Task: estimate the BLYP result for Ge substituting for O (6-fold site) in SrRuO3 (space group I4/mcm) (1 in 24) (remark: doubtful: it includes the strain energy of another functional's geometry).
Answer: energy of substitution 6.06 eV

Q: What does HSE06 hybrid DFT give for As substituting for Sb (next to 1 Ga and 3 In) in In<sub>3</sub>Ga<sub>2</sub>AlSb<sub>6</sub> (space group Pm, monoclinic) (substitution level 1/12)?
A: The energy of substitution is -0.26 eV.